B at an W site in a-Ni55W45, mean of the per-site values / PBEsol on r²SCAN geometries (remark: not checked against measurements; a learned potential made the glass; only 1 site gave a value) / substitution energy with bulk B and bulk W as reference states 0.86 eV
substitutional Pt at the Zr site 1.1 Å below the Si-terminated ZrSi2(021) surface, b > a > c / BEEF-vdW on rescaled rev-vdW-DF2 geometries (remark: the same calculation in rev-vdW-DF2 missed its lab check on pure metals) / ΔE_sub (Pt from Pt(s), Zr to Zr(s)) 1.36 eV / energy of segregation from the corresponding site 4.6 Å deep to this site (negative if favorable) -1.41 eV
single Sb-for-Si substitution 3.3 Å under the mixed Ni–Si termination of NiSi(010), unit cell with b < a < c / BEEF-vdW on rescaled rev-vdW-DF2 geometries (remark: the same calculation in rev-vdW-DF2 missed its lab check on pure metals) / E_form(Sb_Si) with respect to SbH3(g) − 3/2 H2(g) and solid Si 0.11 eV / energy of segregation from the corresponding site 5.0 Å deep to this site (negative if favorable) -0.10 eV
Ag at an W site in a-W64B20N16, mean of the per-site values / PBEsol on r²SCAN geometries (remark: not checked against measurements; a learned potential made the glass) / substitution energy with bulk Ag and bulk W as reference states 2.05 eV
La at an Nb site in a-Ni60Nb40, mean of the per-site values / PBEsol on r²SCAN geometries (remark: not checked against measurements; a learned potential made the glass; only 2 sites gave a value) / substitution energy with bulk La and bulk Nb as reference states 1.14 eV
Zn at an Ta site in a-Ta39Al14N47, mean of the per-site values / RPBE on r²SCAN geometries (remark: not checked against measurements; a learned potential made the glass) / substitution energy with bulk Zn and bulk Ta as reference states 1.77 eV
Sc_Ru defect 0.2 Å beneath the CsCl-type RuSi(110) surface with mixed Ru/Si termination / RPBE on rescaled rev-vdW-DF2 geometries (remark: the same calculation in rev-vdW-DF2 missed its lab check on pure metals) / ΔE_sub (Sc from Sc(s), Ru to Ru(s)) -0.69 eV / energy of segregation from the corresponding site 4.2 Å deep to this site (negative if favorable) -2.10 eV
Rh substituting for one Pd atom in the first layer of the Pd(111) surface / r²SCAN+rVV10 on rescaled rev-vdW-DF2 geometries (remark: the same calculation in rev-vdW-DF2 missed its lab check on pure metals) / ΔE_sub (Rh from Rh(s), Pd to Pd(s)) 0.62 eV / energy of segregation from the corresponding site 4.5 Å deep to this site (negative if favorable) 0.33 eV